Calculated properties

With r2SCAN+D3(BJ), we obtain for ordered Hf0.5Zr0.5SeTe (P-3m1) ((2,2) superlattice) a density of electronic states g(E) within roughly 0.4 eV on either side of the Fermi level of 0.167 states/eV per atom. With DFT (r2SCAN), we obtain for HfTiZnN (P2/m) ((1,1) superlattice) a density of electronic states g(E) within roughly 0.4 eV on either side of the Fermi level of 0.450 states/eV per atom. With DFT-PBEsol, we obtain for Pd2NiPtSi2 (Pmm2) (3 + 3 superlattice) a density of electronic states g(E) within roughly 0.4 eV on either side of the Fermi level of 0.217 states/eV per atom. With DFT-PBEsol, we obtain for Ba2PtCuBiSb (P3m1) ((2,2) superlattice) (remark: doubtful: the k-mesh, or the interpolation on it, may be too coarse) a density of electronic states g(E) within roughly 0.4 eV on either side of the Fermi level of 0.500 states/eV per atom. Calculations on Ir2PtNi (I-4m2) with MS1 yield a density of electronic states g(E) within roughly 0.4 eV on either side of the Fermi level of 1.107 states/eV per atom. With DFT (r2SCAN), we obtain for Mg4TiIn (Amm2) a density of electronic states g(E) within roughly 0.4 eV on either side of the Fermi level of 0.585 states/eV per atom, a spin polarization near E_F of 9.84 % and a maximum site-projected spin moment of 1.170 Bohr magnetons. Calculations on LaRhBN (P4/nmm) with rev-vdW-DF2 yield a density of electronic states g(E) within roughly 0.4 eV on either side of the Fermi level of 0.227 states/eV per atom. With DFT (r2SCAN), we obtain for Co2PtAl3 (P4/mmm) a density of electronic states g(E) within roughly 0.4 eV on either side of the Fermi level of 0.358 states/eV per atom.